{"compound": "Cs2LaBiS4", "space_group": "P2/m", "method": "r2SCAN meta-GGA", "remark": "without LO-TO splitting", "ω_max(Γ) [1/cm]": 256}
{"compound": "Ti2N2O", "space_group": "I4/mmm", "method": "PET-OMAD-S (machine-learned potential)", "remark": "without LO-TO splitting", "ω_max(Γ) [1/cm]": 756}